Formula	Symmetry	Case	Functional	Remark	Activation energy for migration in the [001] direction [eV]	Upper limit on the migration energy for diffusion in all three dimensions [eV]	Energy of the highest solute–vacancy exchange transition state above the lowest-energy solute–vacancy pair [eV]
hexagonal TaN (tantalum nitride)	P-62m, #189	Ru diffusion by exchange with a vacancy, on the Ta sublattice, in a pair with one Ta vacancy	r²SCAN	not checked against measurements; activation energies built on it missed their lab check	3.53	4.72	1.57